Computed values

Task: estimate the DFT-PBEsol result for a neutral copper vacancy defect (VCu) (site 2 of 3) in Sr2Cu4SnGe3 (space group P-4m2) (relative to the pure elements, supercell of 30 atoms).
Answer: defect formation energy 1.05 eV

Q: What does DFT-PBEsol give for a neutral aluminum vacancy defect (VAl) (site 1 of 2) in Ga2AlP3 (space group P3m1) (relative to the pure elements, supercell of 36 atoms)?
A: The defect formation energy is 4.77 eV.